Computed values

| Crystal | Space group | Case | Theory | Remark | Surface energy [J/m2] |
|---|---|---|---|---|---|
| TaNi | P4/nmm | (001) surface, 17.3 Å film | HISS+SOC | doubtful: it includes the strain energy of another functional's geometry | 3.9 |
| Sc3Ru3Ge2Si | P-62m | (10-10) surface, 6.0 Å film | HSE06 hybrid DFT | doubtful: it includes the strain energy of another functional's geometry | 2.2 |
| (100)-oriented cesium monouranate surface | I4/mmm | 10.9 Å thin film | r2SCAN meta-GGA | - | 0.5 |
| (110)-oriented PtIr$_{5}$ surface | P4/mmm | 7.7 Å thin film | WC | doubtful: it includes the strain energy of another functional's geometry | 3.1 |
| (10$\bar{1}$0)-oriented IrLaSb surface | P$\bar{6}$2m | 19.4 Å thin film | optB88-vdW | doubtful: it includes the strain energy of another functional's geometry | 1.1 |
| (11$\bar{2}$0)-oriented magnesium cyanamide surface | P6$_{3}$/mmc | 6.5 Å thin film | GGA-PBEsol | - | 0.7 |
| (110)-oriented SnPd$_{7}$P$_{2}$ surface | Fmmm | 7.9 Å thin film | HSE06 hybrid DFT | doubtful: it includes the strain energy of another functional's geometry | 1.1 |
| TlNO2 | P3121 | (10-10) surface, 15.9 Å film | HSE12s | doubtful: it includes the strain energy of another functional's geometry | 0.1 |